DFT results

At the DFT (r2SCAN) level, Fe5Zn3Sb (I4/m) shows a computed band-gap energy of 0.00 eV.
At the hybrid DFT (HSE06) level, MgBeAlF7 (P213) shows a computed minimum direct energy gap of 9.52 eV, a density of 2.34 g/cm³ and a signed distance to the hull of all other phases (positive above) of 31 meV per atom.
According to r2SCAN+U, Ca10NiCr9O38(O2) (C2) (remark: the magnetic order is undecided) has a largest atom-resolved magnetic moment of 1.83 μ_B, a μ_0M_s of 0.06 T and an energy of the lowest non-ferromagnetic order relative to the ferromagnetic state of 0.0 meV per magnetic atom.
At the DFT (r2SCAN) level, the (30-31) surface of HfCu3 (P63/mmc) shows a work function φ of 4.20 eV.